NiV3O8 [P1]
functional: r²SCAN+U
shear modulus: 62 GPa
Young's modulus: 164 GPa

tetragonal CaZr(AsO4)2 [I-4m2, No. 119]
functional: DFT-r2SCAN
shear modulus: 66 GPa
Young's modulus: 173 GPa

GaAlN2 [Pna21]
functional: DFT-r2SCAN
bulk modulus: 204 GPa

orthorhombic Cs2SiAs2 [Ibam, No. 72]
functional: DFT-r2SCAN
lattice thermal conductivity along a at 300 K by the Boltzmann equation in r2SCAN: 0.55 W/(m K)
lattice thermal conductivity along b at 300 K by the Boltzmann equation in r2SCAN: 0.40 W/(m K)
lattice thermal conductivity along c at 300 K by the Boltzmann equation in r2SCAN: 2.18 W/(m K)
free path beyond which half of the heat is carried at 300 K by the Boltzmann equation in r2SCAN: 10.2 nm
mean lattice thermal conductivity with one isotope of each element at 300 K by the Boltzmann equation in r2SCAN: 1.05 W/(m K)
share of the heat-carrying phonons' scattering that is by four-phonon collisions at 300 K by the Boltzmann equation in r2SCAN: 9.0 %